Simulation summary

crystal & symmetry & system & functional & local moment on the solute [μB] & change in the total moment from the defect [μB] \\
\hline
Ni & - & Ti$_{Ni}$ & RPBE & -0.3 & -3.7 \\
Co & Fm-3m & Fe on Co's site & RPBE & 2.6 & 0.9 \\